DFT results

Calculations on the etch step *MoBr3 + *Br → MoBr4(g) (the Mo is an adatom, and takes Br from the terrace) on Mo(110) at a terrace loading of 3.6 Br/nm² (1.12 nm² cell) with r2SCAN+rVV10 (remark: not checked against measurements; the initial surface has a lower form) yield a reaction energy to the adsorbed products, before desorption of -0.12 eV. With rev-vdW-DF2//r2SCAN+rVV10, we obtain for the reaction O-H* + PCl3 → O-PCl2* + HCl on amorphous Al2O3 with 7.2 OH/nm² (1.11 nm² cell) (remark: not checked against measurements; one patch of a glass that a learned potential made; other bonds change too; the slab has a lower form) a ΔEr for forming the adsorbed products from the non-interacting reactants of -1.49 eV, a reaction energy to the fully separated products, referenced to the separated reactants of -1.03 eV and a reaction energy for desorption of the gaseous product of 0.45 eV. With rev-vdW-DF2, we obtain for the bond scission of adsorbed CH3CHCH2 that gives CH3CHCH* and H* on ruthenium (0001) (remark: not checked against measurements) a ΔEr (each adsorbed species calculated separately) of -0.37 eV. Calculations on CoH(PF3)4* dissociation into CoH(PF3)3* and PF3* on the Co/Si-terminated CoSi(100) surface with optB88-vdW//rev-vdW-DF2 (remark: this method puts whole depositions too far uphill) yield a ΔEr (each adsorbed species calculated separately) of -2.43 eV. Calculations on the bond scission of adsorbed CCHCH2O that gives CCHCHO* and H* on cobalt (0001) with optB88-vdW//rev-vdW-DF2 (remark: not checked against measurements) yield a ΔEr (each adsorbed species calculated separately) of -0.22 eV. With RPBE//rev-vdW-DF2, we obtain for the step in which adsorbed Al(CH3)2Cl and adsorbed TaBr5 react to give adsorbed Al(CH3)2BrCl and adsorbed TaBr4 on Al-terminated Al3Ta(110) (remark: this method puts whole depositions too far uphill) a ΔEr (each adsorbed species calculated separately) of -1.10 eV. With rev-vdW-DF2, we obtain for the reaction Ti(CH3)(Cp)* → Ti(CH3)* + (Cp)* on Al-terminated Al3Ti(110) (remark: this method puts whole depositions too far uphill) a ΔEr (each adsorbed species calculated separately) of 1.29 eV. Calculations on the reaction B (adatom) + Si (top layer) → B (top layer) + Si (adatom) (an adatom's exchange into the top layer) on clean Si0.5Ge0.5(001)-2×1, strained to the lattice of Si (−2.0%) (2.36 nm² cell) with RPBE//r2SCAN+rVV10 (remark: not checked against measurements; one random arrangement of the alloy) yield an energy of the products relative to the reactants of -0.50 eV and a reaction energy to the product, at the best site found of -0.67 eV. With r2SCAN+rVV10//rev-vdW-DF2, we obtain for the reaction AlI* → Al* + I* on the Al/Ir-terminated IrAl(110) surface (remark: this method puts whole depositions too far uphill) a ΔEr (each adsorbed species calculated separately) of 0.24 eV. With optB88-vdW//rev-vdW-DF2, we obtain for the step in which adsorbed RuF5 and adsorbed AlH2 react to give adsorbed RuF4 and adsorbed AlH2F on Al-terminated RuAl(100) (remark: this method puts whole depositions too far uphill) a ΔEr (each adsorbed species calculated separately) of -2.18 eV. With r2SCAN+rVV10, we obtain for the reaction Mg-O + H2O → Mg-OH + H-O of one molecule with one Mg-O bond in MgAl2O4 (amorphous) (at one 2.27 Å bond picked for a low transition state, with the attacked Mg bonded to 5 O, and the leaving O to 2 Al and 2 Mg at angles of 86°, 89° and 127° to the bond) (remark: this method missed its lab check on reaction energies; a learned potential made the glass; other bonds change too; the search is unsure in glasses with a metal) an overall reaction energy from the free gas molecule and guest-free glass to the product (negative if downhill) of -0.52 eV. Calculations on the reaction tmm* → CH2C(CH)CH2* + H* on Si-terminated tetragonal WSi2(112) (tmm: trimethylenemethane) with rev-vdW-DF2 (remark: not checked against measurements) yield a ΔEr (each adsorbed species calculated separately) of 0.12 eV. With rev-vdW-DF2, we obtain for the reaction MoCl4* + SiI3* → MoCl3* + SiClI3* on Si-terminated tetragonal MoSi2(112) (remark: this method puts whole depositions too far uphill; an adsorbate has partly split) a ΔEr (each adsorbed species calculated separately) of -1.77 eV. Calculations on the reaction H* + H* → H2(g) (recombinative desorption) at neighbouring atoms of two dimers in one row (Si-H and Si-H) on Si(001)-(2×1):H at an in-plane strain of −3.0% (2.22 nm² cell) with HSE06-D3(BJ)//r2SCAN+rVV10 (remark: not checked against measurements) yield a reaction energy including product desorption of 2.37 eV, a reaction energy to the adsorbed products, before desorption of 2.30 eV and an energy cost of desorbing the gaseous product from the surface of 0.08 eV. With r2SCAN+rVV10//rev-vdW-DF2, we obtain for Pt(CH2)(CH3)* → Pt(CH3)* + CH2* on Si-terminated PtSi(011) (lattice parameters b < a < c) (remark: this method puts whole depositions too far uphill) a ΔEr (each adsorbed species calculated separately) of 0.00 eV. With rev-vdW-DF2, we obtain for Ti(CH3)(NH3)Cl3* dissociation into Ti(CH3)Cl3* and NH3* on the N/Ti-terminated TiN(100) surface (remark: this method puts whole depositions too far uphill) a ΔEr (each adsorbed species calculated separately) of -0.01 eV. With r2SCAN+rVV10//rev-vdW-DF2, we obtain for the bond scission of adsorbed CH3N(CH3)CH2C(CH3)O that gives CH3N(CH3)CH2C(CH2)O* and H* on copper (111) (remark: not checked against measurements) a ΔEr (each adsorbed species calculated separately) of -0.13 eV. With r2SCAN on r2SCAN+rVV10 geometries, we obtain for the reaction Si-O + HCl → Si-Cl + H-O of one molecule with one Si-O bond in CH2-bridged OSG (SiCOH) with CH2 at 25% of the bridging sites (modeled as Si32C16O48H32) (mean over 3 typical bonds) (remark: the same calculation in r2SCAN+rVV10 missed its lab check on reaction energies; the glass is a bond-switching model; at some sites the attacked bond doesn't fully break) an overall reaction energy from the free gas molecule and guest-free glass to the product (negative if downhill) of 1.36 eV. Calculations on cleavage of fluorine from surface-bound SiF2N(CH3)2, with SiFN(CH3)2 and F both staying adsorbed, on NbSi2(10-12) terminated by silicon with optB88-vdW//rev-vdW-DF2 (remark: not checked against measurements) yield a ΔEr (each adsorbed species calculated separately) of 0.55 eV. With RPBE//rev-vdW-DF2, we obtain for the bond scission of adsorbed CH3N(CH2)CH3 that gives CH3N(CH)CH3* and H* on iridium (111) (remark: not checked against measurements) a ΔEr (each adsorbed species calculated separately) of -0.19 eV. Calculations on the reaction AsH2C(CH3)3(g) → AsHC(CH3)3* + H* (dissociative adsorption) at neighbouring atoms of two dimers in one row (bare Ge and bare Ge) on clean Si(001)-(2×1) (2.36 nm² cell) with r2SCAN+rVV10 (remark: not checked against measurements; the path was followed in a higher electronic state) yield a product energy referenced to the separated reactants of -1.87 eV. With rev-vdW-DF2//r2SCAN+rVV10, we obtain for the reaction N-[C3H7Cl2Si]* + MoO2Cl2 → N-MoOCl2(O[C3H7Cl2Si])* at a full inhibitor layer of trichloro(propyl)silane (bound by Si(nPr)Cl3 + H* → SiC3H7Cl2* + HCl; 2.6 per nm²), less one molecule per cell, on a-Si3N4 slab terminated by NH2 (4.3 nm⁻²) and NH (4.3 nm⁻²) (1.16 nm² cell) (remark: not checked against measurements; its edge-sharing tetrahedra may be unusually reactive; one patch of a glass that a learned potential made; the slab has a lower form) a ΔEr for forming the adsorbed products from the non-interacting reactants of -0.34 eV. Calculations on the reaction MoCl5 → MoCl4* + Cl* at a full inhibitor layer of bis(dimethylamino)dimethylsilane (bound by SiMe2(NMe2)2 + H* → SiC4H12N* + C2H7N; 2.3 per nm²), less one molecule per cell, on hydroxylated monoclinic ZrO2(-111), with 4.5 bridging OH per nm² (1.33 nm² cell) with HSE06-D3(BJ)//r2SCAN+rVV10 (remark: not checked against measurements; in the adsorbed product the ligand only bridges to the surface; other bonds change too) yield a ΔEr for forming the adsorbed products from the non-interacting reactants of -3.88 eV. With rev-vdW-DF2, we obtain for the reaction CuI* + Al* → AlI* + Cu* on Al-terminated θ-CuAl2(001) (remark: this method puts whole depositions too far uphill; the surface itself rearranges) a ΔEr (each adsorbed species calculated separately) of 0.44 eV.